Computed values

Calculations on CSi2O6 [No. 21] with PW91 yield a volume of 12 Å^3/atom.